[r2SCAN meta-GGA] Sc5Zr5Sn6 (space group Amm2, #38): density of states at the Fermi energy including spin-orbit interaction = 0.46 per eV per atom
[r2SCAN meta-GGA] Fe3Ir (space group P4/mmm, #123): density of states at the Fermi energy including spin-orbit interaction = 0.37 per eV per atom, cohesive energy per atom with spin-orbit coupling (SOC) = 5.21 eV atom⁻¹
[r2SCAN meta-GGA] TaCuAu2 (space group P4mm, #99): density of states at the Fermi energy including spin-orbit interaction = 0.60 per eV per atom
[r2SCAN meta-GGA] Ba4Bi3ScO12 (space group Im-3m, #229): density of states at the Fermi energy including spin-orbit interaction = 0.20 per eV per atom
[r2SCAN meta-GGA] SmNi2Sb2 (space group P4/nmm): density of states at the Fermi energy including spin-orbit interaction = 0.39 per eV per atom
[r2SCAN meta-GGA] Zr2AuAl2 (space group P4/mbm, #127): density of states at the Fermi energy including spin-orbit interaction = 0.27 per eV per atom
[r2SCAN meta-GGA] HfNb2Al4 (space group I4/mmm, #139): density of states at the Fermi energy including spin-orbit interaction = 0.22 per eV per atom, cohesive energy per atom with spin-orbit coupling (SOC) = 5.14 eV atom⁻¹
[r2SCAN meta-GGA] Na2PaPuS4 (space group P2/m): density of states at the Fermi energy including spin-orbit interaction = 0.36 per eV per atom